DFT results

tetragonal K2Ba2SbBi [P4mm, tetragonal] by GGA-PBEsol => electron effective mass 0.23 m0
tetragonal Rb2GeBr2I2 [I4/mmm, tetragonal], +1% isotropic strain within the (001) plane by LAK => electron effective mass 0.23 m0
SiC [P3m1], +1% biaxial strain in the (11-20) plane by GGA-PBEsol => electron effective mass 0.35 m0; vs experimental value: unstrained SiC (alpha, wurtzite, P63mc): electron mass 0.6 m_e (300 K)
orthorhombic Pt3Ti3Ge2Si [Imm2, orthorhombic], -0.8% isotropic strain within the (001) plane by r²SCAN (remark: doubtful) => electron effective mass 0.54 m0
ScGaO3 [R-3c] by r²SCAN => electron effective mass 1.44 m0
rhombohedral MgLaPS [R-3m, rhombohedral] by GGA-PBEsol => electron effective mass 0.41 m0
tetragonal InCs2Cl5 [P4/mmm, tetragonal], +0.5% strain applied along the [100] axis by HSE => electron effective mass 0.62 m0
monoclinic CuMgKSe2 [P2/c, monoclinic], in the KMgCuS2 lattice by GGA-PBEsol => electron effective mass 0.57 m0
orthorhombic Br3F [Cmc2_1, orthorhombic], at 4 gigapascals by optPBE-vdW => electron effective mass 0.41 m0
Sn3Pb5O8 [I4mm] by GGA-PBEsol => electron effective mass 0.28 m0
monoclinic SnBa2Te3 [C2/c, monoclinic], +0.75% isotropic strain within the (001) plane by r²SCAN (remark: doubtful) => electron effective mass 0.32 m0
tetragonal SnCd4O5 [I4, tetragonal] by vdW-DF-cx => electron effective mass 0.68 m0
hexagonal zinc telluride [P6_422, hexagonal] by DFT-LDA (remark: doubtful: the gap is so narrow that the bands may be inverted) => electron effective mass 0.03 m0; vs experimental value: ZnTe (cubic (Td), F-43m): electron mass 0.12 m_e (single crystal)
tetragonal ordered Hf0.5Ti0.5O2 [P-4m2, tetragonal], in the HfSnO4 lattice by GGA-PBEsol (remark: doubtful) => electron effective mass 1.10 m0
trigonal HfInNaF6 [P312, trigonal], +3% isotropic strain within the (10-10) plane by HSE (remark: doubtful) => electron effective mass 1.00 m0
monoclinic C5H5FIN [P2_1/m, monoclinic], at 4.5 gigapascals by r2SCAN+D3(BJ) => electron effective mass 1.07 m0
Na2Li2MgZnTe4 [Cm] by BLYP => electron effective mass 0.17 m0
monoclinic TiPbAs2O8 [C2/m, monoclinic], +4.5% biaxial strain in (010), no Poisson relaxation by MGGAC (remark: doubtful) => electron effective mass 1.63 m0
rhombohedral AuRb2Cs3SbP [R3m, rhombohedral] by HSE => electron effective mass 0.22 m0
wurtz-kesterite ZnAg2SiS4, +3% strain applied along the [010] axis by GGA-PBEsol => electron effective mass 0.19 m0
In3Al4P4As3 [R3m] by r²SCAN => electron effective mass 0.36 m0
orthorhombic ordered Ga0.25Al0.75P0.5Sb0.5 [Amm2, orthorhombic], -1% strain applied along the [001] axis by optB88-vdW (remark: doubtful) => electron effective mass 0.13 m0
orthorhombic C6H2Br2N2O [P2_12_12_1, orthorhombic], at 4 gigapascals by rVV10 => electron effective mass 3.32 m0
In4AlP2As3 [R3m] by r²SCAN => electron effective mass 0.06 m0